Calculated properties

We ran DFT (r2SCAN) on the (0 1 0) face of Ca2PdPtSn4 (Amm2, orthorhombic) (Ca2PdPtSn4 termination above Ca2PdPtSn4) and found that its shift of the outer Ca atoms toward the vacuum, relative to the slab midplane is -0.03 Å, its shift of the outer Pd atoms toward the vacuum, relative to the slab midplane is -0.19 Å, its shift of the outer Pt atoms toward the vacuum, relative to the slab midplane is -0.26 Å and its shift of the outer Sn atoms toward the vacuum, relative to the slab midplane is 0.18 Å.
When the (1 0 0) face of Y3Au (Pnma, orthorhombic) (Y termination above Au) is calculated with DFT (r2SCAN), the shift of the outer Y atoms toward the vacuum, relative to the slab midplane is -0.28 Å.
We ran DFT (r2SCAN) on the (1 0 0) face of infinite-layer SrCuO2 (half a layer of CuO termination above SrO) and found that its shift of the outer Cu atoms toward the vacuum, relative to the slab midplane is -0.09 Å and its shift of the outer O atoms toward the vacuum, relative to the slab midplane is -0.03 Å.
When the (1 1 0) face of Y2ScMgO (P4/mmm, tetragonal) (half a layer of Y termination above ScMgO) is calculated with DFT (r2SCAN), the shift of the outer Y atoms toward the vacuum, relative to the slab midplane is 0.02 Å.
When the (01-12) face of ordered Mg0.5Hg0.5O (R-3m, rhombohedral) (O termination above MgHg) is calculated with DFT (r2SCAN), the shift of the outer O atoms toward the vacuum, relative to the slab midplane is -0.15 Å.
When the (0001) face of Ba5Bi3 (P6_3/mcm, hexagonal) (half a layer of Ba termination above Ba3Bi3) is calculated with r²SCAN+rVV10, the shift of the outer Ba atoms toward the vacuum, relative to the slab midplane is -0.10 Å.
We ran r²SCAN+rVV10 on the (100) surface of C2H4CuN8O2 (P-1) (ending in H over 2 N) and found that its shift of the outer H atoms toward the vacuum, relative to the slab midplane is -0.44 Å.
When the (0 1 1) face of Ba10Cu5O17 (P-1, triclinic) (Ba5O5 termination above Cu5O7) is calculated with DFT (r2SCAN), the shift of the outer Ba atoms toward the vacuum, relative to the slab midplane is 0.01 Å and the shift of the outer O atoms toward the vacuum, relative to the slab midplane is -0.03 Å.
We ran DFT (r2SCAN) on the (1 1 0) face of FeSnRuO6 (P4_2nm, tetragonal) (O (out of 3 O) termination above 2 O (out of 3 O) and Fe2Sn2Ru2O6) and found that its shift of the outer O atoms toward the vacuum, relative to the slab midplane is -0.06 Å.
We ran DFT (r2SCAN) on the (11-1) surface of V2S3 (P-1) (ending in 3 S over 4 V) and found that its shift of the outer S atoms toward the vacuum, relative to the slab midplane is 0.04 Å.
We ran DFT (r2SCAN) on the (10-10) face of B82-Zr2Al (P6_3/mmc, hexagonal) (half a layer of Zr termination above ZrAl) and found that its shift of the outer Zr atoms toward the vacuum, relative to the slab midplane is -0.40 Å.
When the (100) surface of Ru6ZnSi5 (Immm) (ending in Ru6ZnSi5 over Ru6ZnSi5) is calculated with DFT (r2SCAN), the shift of the outer Ru atoms toward the vacuum, relative to the slab midplane is -0.06 Å, the shift of the outer Zn atoms toward the vacuum, relative to the slab midplane is 0.27 Å and the shift of the outer Si atoms toward the vacuum, relative to the slab midplane is -0.03 Å.
When the (1 1 0) face of K2NaInSb2 (Cmce, orthorhombic) (K termination above Sb and Na) is calculated with r²SCAN+rVV10, the shift of the outer K atoms toward the vacuum, relative to the slab midplane is -0.08 Å.
We ran DFT (r2SCAN) on the (0 0 1) face of scheelite-type strontium molybdate(VI) (2 O termination above SrMo) and found that its shift of the outer O atoms toward the vacuum, relative to the slab midplane is -0.07 Å.
We ran DFT (r2SCAN) on the (0001) face of calcium zirconium trioxide (R-3, rhombohedral) (Ca termination above 3 O) and found that its shift of the outer Ca atoms toward the vacuum, relative to the slab midplane is -0.34 Å.
When the (1 0 0) face of Ag2SiS3 (P2_1/c, monoclinic) (Ag termination above S) is calculated with DFT (r2SCAN), the shift of the outer Ag atoms toward the vacuum, relative to the slab midplane is -0.79 Å.
We ran DFT (r2SCAN) on the (1 1 0) face of ZrNi4Zn (F-43m, cubic) (half a layer of Ni termination above ZrNi2Zn) and found that its shift of the outer Ni atoms toward the vacuum, relative to the slab midplane is -0.20 Å.
When the (0 0 1) face of NiPdTe (Pnma, orthorhombic) (Te termination above Pd) is calculated with DFT (r2SCAN), the shift of the outer Te atoms toward the vacuum, relative to the slab midplane is -0.14 Å.
We ran DFT (r2SCAN) on the (10-11) face of U2Ti (P6/mmm, hexagonal) (U termination above Ti) and found that its shift of the outer U atoms toward the vacuum, relative to the slab midplane is -0.11 Å.
When the (1 0 -1) face of titanium trisulphide (P2_1/m, monoclinic) (half a layer of S termination above Ti, half a layer of S and S) is calculated with r²SCAN+rVV10, the shift of the outer S atoms toward the vacuum, relative to the slab midplane is -0.04 Å.
When the (10-10) face of V3GaC2 (P6_3/mmc, hexagonal) (0.5 Ga (out of VGa) termination above V (out of VC), C (out of VC), VGa0.5 (out of VGa) and VC) is calculated with DFT (r2SCAN), the shift of the outer Ga atoms toward the vacuum, relative to the slab midplane is -0.14 Å.
We ran DFT (r2SCAN) on the (0001) surface of GeP3 (R-3m) (ending in Ge over 3 P) and found that its shift of the outer Ge atoms toward the vacuum, relative to the slab midplane is -0.07 Å.
We ran DFT (r2SCAN) on the (10-14) face of strontium nitride bromide (R-3m, rhombohedral) (Sr termination above NBr) and found that its shift of the outer Sr atoms toward the vacuum, relative to the slab midplane is -0.11 Å.
When the (001) surface of CoPd (Cmcm) (ending in CoPd over CoPd) is calculated with DFT (r2SCAN), the shift of the outer Co atoms toward the vacuum, relative to the slab midplane is -0.01 Å and the shift of the outer Pd atoms toward the vacuum, relative to the slab midplane is -0.06 Å.
When the (1 0 0) face of B19 MoIr (MoIr termination above MoIr) is calculated with DFT (r2SCAN), the shift of the outer Mo atoms toward the vacuum, relative to the slab midplane is -0.11 Å and the shift of the outer Ir atoms toward the vacuum, relative to the slab midplane is -0.05 Å.
When the (1 0 0) face of Sc2TiO5 (Cmc2_1, orthorhombic) (Sc2TiO5 termination above Sc2TiO5) is calculated with DFT (r2SCAN), the shift of the outer Sc atoms toward the vacuum, relative to the slab midplane is -0.07 Å and the shift of the outer Ti atoms toward the vacuum, relative to the slab midplane is -0.20 Å.
When the (1 1 0) face of ScAu4 (I4/m, tetragonal) (Au termination above Au and Sc) is calculated with DFT (r2SCAN), the shift of the outer Au atoms toward the vacuum, relative to the slab midplane is -0.09 Å.
When the (1 0 0) face of TlAgTe (Pnma, orthorhombic) (Tl termination above Ag) is calculated with r²SCAN+rVV10, the shift of the outer Tl atoms toward the vacuum, relative to the slab midplane is -0.39 Å.
We ran r²SCAN+U on the (001) surface of KNaFeSi4O10 (P-1) (ending in O over O and NaFe) and found that its shift of the outer O atoms toward the vacuum, relative to the slab midplane is -0.17 Å.
We ran r²SCAN+U on the (1 0 0) face of Sr2MnMoO6 (I4/m, tetragonal) (half a layer of O termination above half a layer of O and Sr2MnMoO2) and found that its shift of the outer O atoms toward the vacuum, relative to the slab midplane is -0.22 Å.
When the (0 0 1) face of dirubidium pentasulfide (P2_12_12_1, orthorhombic) (S termination above RbS) is calculated with r²SCAN+rVV10, the shift of the outer S atoms toward the vacuum, relative to the slab midplane is -0.02 Å.
When the (1 0 0) face of Ir4Si5 (P2_1/m, monoclinic) (Si termination above IrSi) is calculated with DFT (r2SCAN), the shift of the outer Si atoms toward the vacuum, relative to the slab midplane is -0.43 Å.